Simulation summary

bare (110) face of tungsten, reaction WF6 → WF5* + F* at a full inhibitor layer of aniline (bound by aniline → C6H6N* + ½ H2; 2.7 per nm²), at a gas pressure of 10 Pa, in a 1.48 nm² simulation cell / transition-state theory on r2SCAN+rVV10 (remark: not checked against measurements; from a constrained structure, not a true saddle; the adsorbed precursor is ionized, so this holds only at about one per cell; the inhibitors move aside, over an unknown barrier; the top may be a constrained point on the way into the layer; with estimated vibrations) / log10 of the frequency factor for reaction of the adsorbed molecule in s⁻¹ at 400 °C 12.2 / log10 of the forward rate constant from the adsorbed state (s⁻¹) at 400 °C 9.6